Computed values

4H-silicon carbide, vacancy-Ge pair (V(C)–Ge(Si)), 4H polytype, charge -1, spin 1/2, on the hexagonal site of C and the hexagonal site of Si, about C1 symmetry, nucleus: C with 4 Si at 1.88 to 1.91 Å, 1.91 Å from the atom with the most spin | r2SCAN on HSE06 geometries (remark: in a test radical the isotropic part was over 25% off the all-electron value) | isotropic ¹³C hyperfine coupling constant 52.1 MHz | dipolar part of the ¹³C hyperfine interaction, (A∥ − A_iso)/2 4.79 MHz